At the r²SCAN+rVV10 level, an S atom (bonded to 2 H, and to Hf of the surface; donating an H bond to O) of intact adsorbed H2S on fluorinated m-HfO2(001) with 7.6 bridging F/nm² (coverage = 0.95/nm2) (remark: one of several forms of this termination; the surface is metastable, as it has a lower form) shows a smallest bond length d(S–H) of 1.35 Å, a largest bonded S–H distance of 1.36 Å, a S–Hf bond length to the surface of 2.79 Å, a H···O hydrogen-bond length (as donor) of 1.98 Å and a perpendicular height above the outermost heavy atom of the adsorbate-free substrate of 1.5 Å.
At the r²SCAN molecular dynamics level, the recoil ejection of SiF2 from the surface of bare α-quartz SiO2(0001) surface, its dangling bonds closed by Si–O–Si bridges, with HF added (4.9 per nm²) (whole SiF2 group kicked along the outward surface normal, 2 Si–O bonds to the surface, group's Si atom 1.34 Å below the topmost atom, 1.44 nm² cell, 0 K) (remark: not checked against measurements; may be off, as the trajectory didn't conserve energy well) shows an estimated outward kinetic energy of the ejected SiF2O after a recoil of 17.77 eV of 0.22 eV.